{"formula": "In2PAs", "sg": "R3m", "case": "Sn substituting for In (next to 1 As and 3 P), 1 in 14", "xc": "DFT (PBE)", "unit-cell edge length a [angstrom]": 4.301, "c-axis lattice parameter [angstrom]": 21.23, "mean distance between the dopant and its 4 nearest neighbours [angstrom]": 2.645, "relative variation of the volume per atom [%]": 0.813}